Task: estimate the result of a mean-field microkinetic model on RPBE//rev-vdW-DF2 (worse than guessing on published processes) for MoOCl4-then-NH3 thermal ALD of Mo2N on Mo/N-terminated β-Mo2N (001) (doses: 10 Pa for 2 s then 100 Pa for 10 s, with 5 s purges) (remark: this model missed its lab check; the model lacks some of a nitride's states, so a lack of growth may be false; saturation is unsure, as dense layers rebuild the surface; no growth of Mo2N; that may be false, as this functional puts deposition too far uphill).
Answer: net Mo growth per cycle (400 °C) 0.00 atoms/nm² and net N growth per cycle (400 °C) 0.00 atoms/nm²

Task: estimate the result of a mean-field microkinetic model on optB88-vdW//rev-vdW-DF2 (worse than guessing on published processes) for Mo((CH3)3CN)2(N(CH3)2)2/SiH3N(CH3)2 thermal ALD of Mo3Si on the Si-terminated Mo3Si(110) surface (doses: 10 Pa for 2 s then 100 Pa for 10 s, with 5 s purges) (remark: this model missed its lab check; growth from the precursor alone may be false; the model has no sink for the precursor's carbon, so any that stays limits growth; saturation is unsure, as dense layers rebuild the surface; no growth of Mo3Si, with solid Si3N4 favoured; that may be false, as this functional puts deposition too far uphill).
Answer: net Mo growth per cycle (100 °C) 0.0094 atoms/nm² and net Si growth per cycle (100 °C) 0.00 atoms/nm²

Task: estimate the result of a mean-field microkinetic model on RPBE//rev-vdW-DF2 (worse than guessing on published processes) for thermal MoSi2 ALD on the Si termination of hexagonal MoSi2(10-11) with MoOCl4 in the first half-cycle and SiH4 in the second (doses: 10 Pa for 2 s then 100 Pa for 10 s, with 5 s purges) (remark: this model missed its lab check; some by-products' volatility is assumed; saturation is unsure, as dense layers rebuild the surface; etching; that may be false, as this functional puts deposition too far uphill; the amount may depend on the film's assumed reach).
Answer: net Mo growth per cycle (300 °C) -5.0 atoms/nm², net Si growth per cycle (300 °C) -10 atoms/nm², net Mo growth per cycle (400 °C) -5.0 atoms/nm² and net Si growth per cycle (400 °C) -10 atoms/nm²

Task: estimate the result of a mean-field microkinetic model on RPBE//rev-vdW-DF2 (worse than guessing on published processes) for thermal AB-cycle ALD of Mo5Si3 (A = MoF6, B = Si3H8) on Si-terminated Mo5Si3(110) (doses: 10 Pa for 2 s then 100 Pa for 10 s, with 5 s purges) (remark: this model missed its lab check; some by-products' volatility is assumed; saturation is unsure, as dense layers rebuild the surface; self-limited growth, off the film's composition).
Answer: net Mo growth per cycle (300 °C) 1.1 atoms/nm² and net Si growth per cycle (300 °C) 2.2 atoms/nm²